(Al, Li) co-doped anatase TiO2 (1 Al_Ti + 1 Li_i in 16 f.u.), relaxed to zero stress, lowest-energy configuration sampled, SG C2, axes as in ideal anatase, a ≤ b; DFT-LDA (remark: the same calculation in r2SCAN+rVV10 missed its lab check); soft-mode share of the ionic permittivity along a: 0.18; soft-mode share of the ionic permittivity along b: 0.18
a shorted capacitor of polar (Pca21) Hf0.5Zr0.5O2 (001) between O-ended IrO2(100) electrodes, 10 cation planes thick, ordered alloy, rutile IrO2 strained to fit the film, abrupt single-domain model, polarization counted from cubic fluorite, at the interface that the polarization points away from; r²SCAN+rVV10 (remark: not checked against measurements; the film became distorted at an interface; the film reconstructed here); distance from the film's outermost cations to the electrode's first plane: 1.73 Å; buckling of the electrode's first plane: 0.39 Å; Bader charge of the nearer half of the electrode: -0.64 e/nm²; mean Bader charge of the film's outermost O: -1.08 e; greatest height of the film's O beyond its outermost cations: 1.53 Å
reaction HF* → F* + H* on Al-terminated Al3Ta(110) precovered with 17.2 F per nm², surface cell area 1.4 nm²; r²SCAN+rVV10//rev-vdW-DF2 (remark: not checked against measurements; the surface itself rearranges; the layer rearranges into a lower form than its reference; the layer has a lower arrangement that the search missed; may include a further rebuilding of the surface; the layer is metastable); reaction energy (each species adsorbed separately): -1.18 eV
SiH2Cl2 on Si-terminated tetragonal WSi2(112) with 4.8 CH3 nm⁻² preadsorbed, surface cell area 1.24 nm²; optB88-vdW//rev-vdW-DF2 (remark: the same calculation in rev-vdW-DF2 missed its lab check on clean surfaces); adsorption energy (negative if bound): -0.36 eV; change in adsorption energy from the clean surface (positive if weaker): 0.10 eV
gallium zinc oxide (amorphous, 1 Ga per 2 Zn), O atom (bonded to 1 Ga and 3 Zn; 3.16 Å from the defect) at an O vacancy holding one H (charge -1; as H on metal; the missing O was bonded to 1 Ga and 3 Zn; nearest metals Zn at 1.8 Å, Zn at 1.9 Å, Ga at 2.3 Å, Zn at 2.4 Å and Zn at 3.3 Å); r²SCAN (remark: not checked against measurements; a learned potential made the glass; metals trap two of the electrons, and in HSE06 such forms are almost never as stable as charge +1; includes a lasting rearrangement of the glass; without the cell's charged background, about 0.2 eV higher per unit of positive charge; with the core hole its sign may differ); initial-state O 1s binding-energy shift (relative to its element's mean in the defect-free film): 0.23 eV; initial-state O 1s binding-energy shift (relative to the same atom without the defect): -0.02 eV
zinc-blende gallium(III) arsenide (F-43m, no. 216), complex formed by a Ga-on-As antisite defect and O incorporated on the As sublattice, most stable geometry for each charge state; HSE; transition level above the valence band top at a hydrostatic volume change of -1.5% (0/-1): 0.483 eV; transition level above the valence band top at a hydrostatic volume change of +1.5% (0/-1): 0.510 eV; transition level above the valence band top at -2% biaxial strain in the (001) plane in the most favourable orientation (0/-1): 0.383 eV; transition level above the valence band top at +2% biaxial strain in the (001) plane in the most favourable orientation (0/-1): 0.405 eV; transition level above the valence band top at -1% strain under uniaxial stress along [110] in the most favourable orientation (0/-1): 0.469 eV; transition level above the valence band top at +1% strain under uniaxial stress along [110] in the most favourable orientation (0/-1): 0.482 eV
initially bare diamond(100), with symmetric dimers (2×1), then modified (added F: 15.8 per nm²), recoil ejection of F from the surface, 1.01 nm² slab at 0 K, outermost F launched along the outward normal, 1 bond to substrate C; RPBE on r²SCAN geometries (remark: the same calculation in r2SCAN missed its lab check on differences between elements' cohesive energies); frozen-atom removal energy (to take neutral F far away with every atom frozen): 4.49 eV
reaction Mo((CH3)3CN)2Cl2* + Al* → Mo((CH3)3CN)2Cl* + AlCl* on Mo(110) precovered with 14.3 Al per nm², surface cell area 1.75 nm²; harmonic transition-state theory on RPBE//rev-vdW-DF2 (remark: an adsorbed state may be short-lived; it may split as it lands; may be too fast, as any rise to the separated fragments isn't counted); log10 of the forward rate constant in s⁻¹ (200 °C, per site at unit coverages): 9.3; log10 of the forward rate constant in s⁻¹ (300 °C, per site at unit coverages): 10.0; log10 of the forward rate constant in s⁻¹ (400 °C, per site at unit coverages): 10.4